Computed values

| Compound | Case | Method | Remark | Desorption energy of the gas-phase product [eV] |
|---|---|---|---|---|
| α-cristobalite SiO<sub>2</sub>(101) surface with 4.9 single silanols/nm² | etch step (*O)3SiCl + HF(g) + H2O(g) → (*O)2SiClF + *OH + H2O(g) (HF breaking the Si-O back bond, with H2O as the proton's relay), 1.63 nm² cell | RPBE//r2SCAN+rVV10 | not checked against measurements; a better way to the gas may need less | 0.08 |